DFT-PBEsol gives Al₁₀GdLuNi₄ [C2/m, no. 12] an average nearest-neighbor distance around Lu (CN = 20) of 3.348 Å and an average nearest-neighbor distance around Gd (CN = 20) of 3.353 Å.